* Ba<sub>2</sub>RhCu<sub>2</sub> (No. 166): PET-MAD-S 1.6 (machine-learned potential) lowest ω<sub>opt</sub>(Γ) (< 0 if imaginary) 33.04 cm^-1
* HfSn2GeO8 (Cmmm): WC hole conductivity effective mass (directional harmonic mean) 1.695 mₑ
* Ta<sub>2</sub>GaC (No. 160): TM DOS within ~0.2 eV of E<sub>F</sub> 0.342 states/eV per atom, average electron speed at the Fermi level 5.581 10⁵ m/s
* tetragonal PtS, +1% [100] uniaxial strain: DFT (PBEsol) lowest ω<sub>opt</sub>(Γ) (< 0 if imaginary) 107.2 cm^-1, κ<sub>l</sub>,avg (300 K) 63.38 W/(m K), κ<sub>lat</sub> ⊥ c at 300 K 63.88 W/(m K), phonon thermal conductivity along the c-axis at 300 K 62.38 W/(m K), Tr(κ<sub>L</sub>)/3 at 300 K with zero isotopic mass variance 65.96 W/(m K)
* MgBe<sub>2</sub>N<sub>2</sub> (No. 164): evGW@r2SCAN calculated E<sub>g</sub> (direct) 7.723 eV
* LuAuO<sub>2</sub> (No. 194): r2SCAN+rVV10 average electron effective mass 0.61 mₑ
* BaYAgS<sub>2</sub>Se (No. 63): r2SCAN meta-GGA average electron effective mass 0.78 mₑ
* Mg<sub>3</sub>BN<sub>3</sub> (No. 176), at 6 gigapascals: DSH calculated band gap E<sub>g</sub> 3.88 eV
* La<sub>2</sub>Sc<sub>3</sub>P<sub>4</sub>As (No. 44), +1.6% (010) biaxial strain: HSE06 hybrid DFT calculated band gap E<sub>g</sub> 0.00 eV
* InAl<sub>3</sub>B<sub>2</sub>Sb<sub>6</sub> (No. 156): r2SCAN meta-GGA calculated band gap E<sub>g</sub> 0.00 eV
* SrMgCuSi<sub>2</sub> (No. 119), using the SrMgAuSi<sub>2</sub> cell parameters: DFT (PBEsol) ρλ along the c-axis 23.64 10⁻¹⁶ Ω m²
* IrBiSe (No. 198): PET-MAD-S 1.6 (machine-learned potential) ΔH<sub>f</sub> -0.32 eV per atom